First-principles data

r2SCAN+rVV10//rev-vdW-DF2 run on the reaction Ru(CH2CHCHCH2)(PhEt)* → Ru(CH2CHCHCH2)* + PhEt* on Ru(0001), PhEt: ethylbenzene (remark: this method puts whole depositions too far uphill) finished: ΔE_rxn (species adsorbed separately) = -1.17 eV
rev-vdW-DF2 run on cyclo[C(CF3)CHC(CF3)OSiHO] surface species on rhodium (111) (remark: this method missed its lab check) finished: formation energy w.r.t. HF(g), CH4(g), H2O(g), SiH4(g) and H2(g) = 5.78 eV
HSE06 on r2SCAN geometries run on amorphous In-Ga-Zn oxide (In:Ga:Zn = 1:3:2), O atom (bonded to 1 In and 2 Ga; 3.19 Å from the defect) at interstitial H (charge -1; as a hydroxyl; nearest metals Ga at 2.4 Å, Zn at 2.7 Å, Ga at 2.9 Å, In at 3.1 Å and In at 3.2 Å) (remark: such values missed their lab check; a learned potential made the glass; metals trap two of the electrons, and in HSE06 such forms are almost never as stable as charge +1; includes a lasting rearrangement of the glass) finished: ¹⁷O quadrupolar coupling constant C_Q = 2.81 MHz
DLPNO-CCSD(T)/CBS//B3LYP-D4 plus ωB97M-V/SMD solvation run on aqueous cleavage of the Si-N bond of SiH(NH2)2-NHSiH3 (a cluster model of hydrogen-rich nitride or polysilazane) by F⁻, plus 3 explicit H2O, etchant conc. 1 M, proceeding associatively (remark: this method missed its lab check) finished: free energy of the pre-reaction complex with respect to the isolated reactants at 25 °C = 28.2 kJ mol⁻¹, relative Gibbs energy of TS1 (Si-F formation, 25 °C, separated reactants taken as zero) = 56.5 kJ mol⁻¹, ΔG(INT1, adduct) at 25 °C relative to separated reactants = 36.0 kJ mol⁻¹, G_rel of the 2nd TS (H transfer, 25 °C, reference: reactants at infinite separation) = 69.4 kJ mol⁻¹, ΔG of the second intermediate vs. separated reactants (adduct, 25 °C) = 67.7 kJ mol⁻¹, Gibbs free energy of TS3 (Si-N bond cleavage) relative to the separated reactants at 25 °C = 74.5 kJ mol⁻¹
r2SCAN+rVV10 run on amorphous Al2O3 with 7.2 OH per nm², carrying the product of MoCl5 → MoCl4* + Cl* (with one of the surface's O pulled off it and onto the Mo in the product's settled form, so that the unit has no bond to the surface), reaction MoOCl4* + H2 → MoHCl4(OH)*, 1.11 nm² cell (remark: one patch of a glass that a learned potential made; the precursor's own reaction is doubtful; the slab has a lower form) finished: dTS(H–O) of the bond formed in the reaction = 1.17 Å, dTS(Mo–H) of the bond formed in the reaction = 1.84 Å, interatomic H–H distance at the TS for a bond that breaks = 1.14 Å, lower bound on the magnitude of the imaginary vibrational frequency at the transition state = 1406 cm-1
HSE06+rVV10 on r2SCAN+rVV10 geometries run on single Ga atom on free-standing ML 1H-MoSe2 with a pair of nearest-neighbour vacant Se columns (remark: the same calculation in r2SCAN+rVV10 missed its lab check) finished: −ΔE_ads at the most stable site, relative to the free atom = 3.61 eV, energy of the transition state for crossing the sheet, with the free atom as zero = -3.53 eV, lowest-energy-site energy with respect to an adatom on the pristine monolayer = -2.27 eV, energy relative to an adatom on the pristine sheet at the transition state for passing through = -2.18 eV
r2SCAN ΔSCF on r2SCAN+rVV10 geometries run on bare (010) surface of NiSi (space group Pnma, b < a and b < c), O atom (in OH; bonded to H, and to Si of the surface) of reacted acetic acid (split into C2H3O (on Ni and Si) and OH (on Si)), adsorbed at a surface density of 0.89 × 10¹⁴ per cm² (remark: not checked against measurements; the thin slab distorts; the surface is metastable, as it has a lower form; other products may be lower) finished: O 1s BE shift (adsorbate-free surface WF added, ref. O bound to H and C in AcOH gas) = -4.06 eV, initial-state part of the O 1s shift (relative to O bonded to H and C in gaseous AcOH, after adding the adsorbate-free surface's work function) = -0.85 eV, final-state (screening) part of the O 1s shift (relative to O bonded to H and C in gaseous AcOH, after adding the adsorbate-free surface's work function) = -3.21 eV
DFT-LDA run on rutile TiO2 with 1 Lu for Ti and 1 F for O in 8 formula units, lowest arrangement found, stress-free, space group Imm2, the ideal rutile cell's axes a ≤ b (remark: not checked against measurements; undoped rutile TiO2 comes out much too soft; includes local shifts around the defects) finished: average polar displacement of Ti along a = 0.029 Å, average polar shift of Ti in the b direction = 0.029 Å, mean Ti polar displacement along the c axis = 0.000 Å, ionic dipole moment per unit volume from formal charges = 6.3 μC/cm²
B2GP-PLYP-D3(BJ)//ωB97X-D3(BJ) run on gas-phase EI fragmentation TaCl(OH) + e⁻ → [Ta(OH)]⁺ + Cl + 2e⁻ (remark: not checked against measurements; a ground state's spin is unsure) finished: thermodynamic energy threshold E_thr at 0 K = 12.03 eV
HSE06 hybrid DFT run on Fe_W with an adjacent Se vacancy in freestanding single-layer 2H-WSe2 (remark: not checked against measurements) finished: binding energy (neutral defects, positive means attraction) = 0.89 eV
RPBE//r2SCAN+rVV10 run on m-HfO2(-111) chlorinated to 9.2 Cl per nm², reaction Hf(OiPr)* + 3 Cl* → Hf vacancy + HfCl3(OiPr)(g) at a top Hf atom (originally bonded to 4 O and 3 Cl), A = 1.31 nm² per surface cell (remark: not checked against measurements; a state may be metastable; includes the strain of a crowded layer; may include a rearrangement of the surface) finished: etch product desorption energy = -0.43 eV
RPBE-D3//r2SCAN+rVV10 run on pyridine adsorbed on a free monolayer of h-BN, coverage 0.74 per nm², intact (remark: not checked against measurements) finished: adsorption energy, negative when adsorption is favourable = -0.40 eV
rev-vdW-DF2 run on reaction W((CH3)3CN)2(N(CH3)2)2* + O* → W((CH3)3CN)2(CH3NCH2)(N(CH3)2)* + OH* on W(110) (remark: this method puts whole depositions too far uphill) finished: ΔE_rxn (species adsorbed separately) = 0.21 eV
ωB97M-V/SMD//B3LYP-D4 run on acid attack by aqueous H3O⁺ on the silicon nitride model cluster Si(OH)3-NH2 with hydrolysis of its Si–N bond, plus 3 explicit H2O, etchant conc. 1 M, proceeding associatively (remark: this method missed its lab check) finished: free energy of the pre-reaction complex with respect to the isolated reactants at 25 °C = -8.0 kJ mol⁻¹, relative Gibbs energy of TS1 (Si-O formation, 25 °C, separated reactants taken as zero) = -1.6 kJ mol⁻¹, ΔG(INT1, adduct) at 25 °C relative to separated reactants = -12.7 kJ mol⁻¹, ΔG of the second intermediate vs. separated reactants (adduct, 25 °C) = 2.7 kJ mol⁻¹, Gibbs free energy of TS3 (Si-N bond cleavage) relative to the separated reactants at 25 °C = 16.2 kJ mol⁻¹, G(product complex) − G(separated reactants) at 25 °C = -70.5 kJ mol⁻¹
r2SCAN meta-GGA run on a regular Si-O bond near the interface of SiO2 on Si(001), 0.7 Å into the amorphous SiO2 from interface 1, total charge 0, reaction: among the atoms of Si-O + H2, a step that breaks H-H and forms Si-H and O-H (remark: one path at one site in one model; a more direct path may be much lower; not checked against measurements) finished: forward activation energy = 2.29 eV, reverse barrier = 0.58 eV
rev-vdW-DF2//r2SCAN+rVV10 run on hydroxyl-terminated bixbyite In2O3(111) (3.4 bridging OH nm⁻²) with an additional 0.6 HF nm⁻² adsorbed, reaction HF(g) → HF(surface, split or whole), A = 1.78 nm² per surface cell (remark: not checked against measurements) finished: integral reaction energy at this coverage, averaged from zero coverage = -1.35 eV
RPBE//r2SCAN+rVV10 run on TiO2 (rutile, P4₂/mnm, clean (110) surface), etch step Cl2(g) → Cl (on 1 O) + Cl (on 1 Ti) (Cl2 breaking its Cl-Cl bond), A = 1.15 nm² per surface cell (remark: not checked against measurements; sensitive to the slab's thickness) finished: activation energy Ea, referenced to the adsorbed state = 0.85 eV, ETS relative to the separated reactants = 1.10 eV, reverse barrier = 0.88 eV, maximum energy climb along the reaction path, from any state to a later one = 1.10 eV
transition-state theory on r2SCAN+rVV10 run on clean Si(001)-2x1, reaction C2H2(g) → C2H2* (addition to dangling bonds; one C atom bonds to each site) at neighbouring atoms of two dimers in one row (bare Ge and bare Ge), lateral cell area of 2.36 nm² (remark: this method missed its lab check on barriers; a state with two lone dangling bonds may have a lower, spin-polarized form) finished: log₁₀ of the first-order rate constant for reaction from the adsorbed state, in s⁻¹, at 800 °C = 11.0, log₁₀ of the first-order rate constant for reaction from the adsorbed state, in s⁻¹, at 1000 °C = 11.1
harmonic transition-state theory on rev-vdW-DF2 run on CoH(PF3)(ads) → CoH(ads) + PF3(ads) on mixed-terminated (Co/Si) CoSi(100) (remark: this method missed its lab check on barriers; no saddle, as the path falls straight to the products) finished: log10 k_fwd (s⁻¹) at 200 °C = 12.0, log10 k_fwd (s⁻¹) at 300 °C = 12.0, log10 k_fwd (s⁻¹) at 400 °C = 12.0, base-10 logarithm of the per-site reverse rate constant in s⁻¹ at 300 °C and unit coverages = 12.3
r2SCAN meta-GGA run on low-density non-crystalline InGaZnO4 (mass density 5.53 g/cm³), O atom (bonded to 2 Ga and 1 Zn; 2.96 Å from the defect) at interstitial H (charge -1; as a hydroxyl; nearest metals Ga at 2.4 Å, In at 2.6 Å, In at 2.8 Å, Ga at 2.8 Å and In at 2.8 Å) (remark: not checked against measurements; a learned potential made the glass; the structure isn't a minimum in HSE06; metals trap two of the electrons, and in HSE06 such forms are almost never as stable as charge +1; includes a lasting rearrangement of the glass; without the cell's charged background, about 0.2 eV higher per unit of positive charge; with the core hole its sign may differ) finished: initial-state O 1s core-level shift (CLS) from the mean O binding energy in the defect-free film = 0.37 eV, initial-state O 1s core-level shift (CLS) from the same atom's binding energy in the pristine structure = -0.05 eV
r2SCAN on HSE06 geometries run on tetragonal rutile SnO2, Mg_Sn, charge +1, spin 3/2, about Cs symmetry, nucleus: Sn with 6 O at 2.02 to 2.08 Å, 4.26 Å from the atom with the most spin, mean of 2 alike (remark: a lower, rearranged state exists; the ground state is unsure) finished: atomic spin population (Voronoi partitioning) = -0.001 electrons
ωB97M-V//ωB97X-D3(BJ) run on gas-phase dissociative electron attachment e⁻ + Rh(C5Me5)(CO) → Rh(CO)⁻ + C5Me5 (remark: not checked against measurements; a ground state's spin is unsure) finished: thermodynamic energy threshold E_thr at 0 K = 1.92 eV
r2SCAN meta-GGA run on a-InGaZnO (In:Ga:Zn = 10:1:1), O atom (bonded to 4 In; 3.79 Å from the defect) at interstitial H (charge -1; as a hydroxyl; nearest metals In at 2.6 Å, Zn at 2.6 Å, In at 2.7 Å, In at 2.8 Å and Zn at 2.9 Å) (remark: such values missed their lab check; a learned potential made the glass; it may ionize in a larger cell; metals trap two of the electrons, and in HSE06 such forms are almost never as stable as charge +1) finished: ¹⁷O quadrupolar coupling constant C_Q = 2.15 MHz, quadrupolar asymmetry = 0.59
transition-state theory on HSE06-D3(BJ)//r2SCAN+rVV10 with a ωB97M-V cluster correction run on amorphous SiO2 with 4.1 F per nm², etch step (*O)SiF3 + CH3F(g) → *OCH3 + SiF4(g) (CH3F breaking the last Si-O back bond; once the site has reacted with 1 HF), at the Si that starts bonded to F at 1.56, F at 1.57, F at 1.57 and O at 1.61 Å, whose 1.61 Å bond breaks, 1.45 nm² cell (remark: r2SCAN+rVV10 missed its lab check on barriers; one patch of a glass that a learned potential made; one site of one small amorphous model; the surface is metastable, as it has a lower form) finished: log base 10 of the number of barrier crossings per second per open site from the gas at 25 °C and 1 Torr = -36.4, log base 10 of the number of barrier crossings per second per open site from the gas at 250 °C and 1 Torr = -20.2, log base 10 of the number of barrier crossings per second per open site from the gas at 600 °C and 1 Torr = -11.3, base-10 logarithm of the first-order rate constant in s⁻¹ for reaction of the adsorbed reactant at 25 °C = -28.9, base-10 logarithm of the first-order rate constant in s⁻¹ for reaction of the adsorbed reactant at 250 °C = -11.9